Computed values

The (010) surface of SiB3 (Imma) was studied in DFT-r2SCAN (remark: may be polar), where its surface energy σ equals 2.09 J/m^2. Within DFT-r2SCAN, the (113) surface of orthorhombic GeSiTi (Fdd2) is found to have a surface energy σ of 1.57 J/m^2. The (3-1-21) surface of rhombohedral Ba6Bi3RbSrTe3 (R3) was studied in r2SCAN+rVV10, where its surface energy σ equals 0.56 J/m^2. The (0001) surface of Cs4La7Th5Ge10Se14 (P3m1) was studied in DFT-r2SCAN, where its surface energy σ equals 0.03 J/m^2. Within DFT-r2SCAN, the (100) surface of cubic sodium lead niobium oxide Na3PbNb4O12 (Im-3) is found to have a surface energy σ of 1.07 J/m^2. The (103) surface of BaMg2Si2 (I4/mmm) was studied in DFT-r2SCAN, where its surface energy σ equals 0.67 J/m^2. The (001) surface of tetragonal As4MgSc4Te (P4/nmm) was studied in r2SCAN+rVV10, where its surface energy σ equals 0.24 J/m^2. The (100) surface of tetragonal iron oxide FeO (I4/mmm) was studied in r2SCAN+U+rVV10, where its surface energy σ equals 1.14 J/m^2.